Calculated properties

1. copper indium selenide CuInSe₂ (P3m1, #156), (112̄0) facet, film thickness 4.1 Å: DFT (PBEsol) electron affinity χ 4.03 eV [lab value: CuInSe2 (I-42d): electron affinity 4.6 eV]